{"compound": "amorphous In-Zn oxide (In:Zn = 2:1)", "system": "O atom (bonded to 4 In; 3.62 Å from the defect) at an O vacancy holding one H (charge -1; as H on metal; the missing O was bonded to 3 In; nearest metals In at 1.7 Å, In at 1.9 Å, In at 2.2 Å, In at 3.3 Å and In at 3.7 Å)", "method": "r2SCAN", "remark": "not checked against measurements; a learned potential made the glass; it may ionize in a larger cell; metals trap two of the electrons, and in HSE06 such forms are almost never as stable as charge +1; without the cell's charged background, about 0.2 eV higher per unit of positive charge; with the core hole its sign may differ", "initial-state oxygen 1s core-electron binding energy minus its mean value in the film without defects [eV]": -0.05, "O 1s binding energy shift without final-state effects, relative to the same atom in the absence of the defect [eV]": -0.18}
{"compound": "amorphous In-Ga-Zn oxide (In:Ga:Zn = 2:3:1)", "system": "O atom (bonded to 2 In and 2 Ga; to 2 In, 1 Ga and 1 Zn without the defect; 2.57 Å from the defect) at interstitial H (charge -1; as H on metal; nearest metals In at 1.8 Å, Zn at 1.9 Å, Ga at 2.3 Å, In at 2.6 Å and In at 3.5 Å)", "method": "r2SCAN", "remark": "not checked against measurements; a learned potential made the glass; usually not the lowest form at this charge; includes a lasting rearrangement of the glass; without the cell's charged background, about 0.2 eV higher per unit of positive charge; with the core hole its sign may differ", "initial-state oxygen 1s core-electron binding energy minus its mean value in the film without defects [eV]": 0.07, "O 1s binding energy shift without final-state effects, relative to the same atom in the absence of the defect [eV]": -0.05}
{"compound": "amorphous Ga-Zn-O with Ga:Zn = 2:1", "system": "O atom (bonded to 2 Ga and 2 Zn; 3.40 Å from the defect) at an O vacancy with one H 2.3 Å away (charge -1; as H on metal; the missing O was bonded to 2 Ga and 1 Zn; the metals nearest to the vacant site are Zn at 1.2 Å, Ga at 1.7 Å, Ga at 2.5 Å, Ga at 3.0 Å and Ga at 3.1 Å)", "method": "r2SCAN", "remark": "not checked against measurements; a learned potential made the glass; metals trap two of the electrons; without the cell's charged background, about 0.2 eV higher per unit of positive charge; with the core hole its sign may differ", "initial-state oxygen 1s core-electron binding energy minus its mean value in the film without defects [eV]": 0.01, "O 1s binding energy shift without final-state effects, relative to the same atom in the absence of the defect [eV]": 0.08}
{"compound": "amorphous In-Ga-Zn oxide (In:Ga:Zn = 3:1:2)", "system": "O atom (bonded to 3 In and 1 Zn; 2.60 Å from the defect) at interstitial H (charge -1; as a hydroxyl; nearest metals Zn at 2.6 Å, In at 2.8 Å, Ga at 2.8 Å, In at 2.8 Å and Zn at 2.9 Å)", "method": "r2SCAN", "remark": "not checked against measurements; a learned potential made the glass; it may ionize in a larger cell; metals trap two of the electrons, and in HSE06 such forms are almost never as stable as charge +1; without the cell's charged background, about 0.2 eV higher per unit of positive charge; with the core hole its sign may differ", "initial-state oxygen 1s core-electron binding energy minus its mean value in the film without defects [eV]": -0.48, "O 1s binding energy shift without final-state effects, relative to the same atom in the absence of the defect [eV]": -0.25}
{"compound": "amorphous In-Ga oxide (In:Ga = 1:2)", "system": "O atom (bonded to 2 In and 1 Ga; to 3 In and 1 Ga without the defect; 3.66 Å from the defect) at interstitial H (charge -1; as a hydroxyl; nearest metals Ga at 2.5 Å, Ga at 2.6 Å, In at 2.7 Å, In at 3.2 Å and Ga at 3.2 Å)", "method": "r2SCAN", "remark": "not checked against measurements; a learned potential made the glass; metals trap two of the electrons, and in HSE06 such forms are almost never as stable as charge +1; without the cell's charged background, about 0.2 eV higher per unit of positive charge; with the core hole its sign may differ", "initial-state oxygen 1s core-electron binding energy minus its mean value in the film without defects [eV]": -0.62, "O 1s binding energy shift without final-state effects, relative to the same atom in the absence of the defect [eV]": -0.30}
{"compound": "amorphous In-Ga-O with In:Ga = 1:5", "system": "O atom (bonded to 1 In and 2 Ga; 2.81 Å from the defect) at an O vacancy with one H 3.0 Å away (charge -1; as H on metal; the missing O was bonded to 3 Ga; the metals nearest to the vacant site are Ga at 1.4 Å, Ga at 1.7 Å, Ga at 2.2 Å, Ga at 3.5 Å and Ga at 3.5 Å)", "method": "r2SCAN", "remark": "not checked against measurements; a learned potential made the glass; metals trap two of the electrons, and in HSE06 such forms are almost never as stable as charge +1; includes a lasting rearrangement of the glass; without the cell's charged background, about 0.2 eV higher per unit of positive charge; with the core hole its sign may differ", "initial-state oxygen 1s core-electron binding energy minus its mean value in the film without defects [eV]": 0.26, "O 1s binding energy shift without final-state effects, relative to the same atom in the absence of the defect [eV]": -0.17}
{"compound": "amorphous InGaZnO_x (In/Ga/Zn molar ratio 2/1/3)", "system": "O atom (neighbours Ga at 1.87 Å (which has 5 O), Zn at 1.97 Å (4 O), In at 2.18 Å (6 O), In at 2.49 Å (6 O)), pristine structure from quench run 6", "method": "r2SCAN", "remark": "not checked against measurements; a learned potential made the glass", "initial-state oxygen 1s core-electron binding energy minus its mean value in the film without defects [eV]": -0.50}
{"compound": "amorphous InGaZnO_x (In/Ga/Zn molar ratio 1/2/1)", "system": "O atom (bonded to 1 In, 1 Ga and 1 Zn; 3.78 Å from the defect) at an O vacancy holding one H (charge +1; as H on metal; the missing O was bonded to 1 In and 2 Ga; nearest metals Ga at 1.7 Å, In at 2.7 Å, Ga at 2.9 Å, Ga at 3.0 Å and Zn at 3.1 Å)", "method": "r2SCAN", "remark": "not checked against measurements; a learned potential made the glass; without the cell's charged background, about 0.2 eV higher per unit of positive charge; with the core hole its sign may differ", "initial-state oxygen 1s core-electron binding energy minus its mean value in the film without defects [eV]": -0.62, "O 1s binding energy shift without final-state effects, relative to the same atom in the absence of the defect [eV]": -0.09}